1. BaZn(CN2)2 (Pbca): DFT-HSE06 calculated bandgap 5.0 eV